Simulation summary

Task: estimate the r²SCAN result for orthorhombic LaInO3.
Answer: density 7.12 g/cm³, formation energy ΔEcp relative to the most competing phases -31 meV per atom and E_coh 5.77 eV per atom

Q: What does r²SCAN give for Ca3Ga4 intermetallic (Immm)?
A: The elastic shear modulus is 21 GPa and the E is 54 GPa.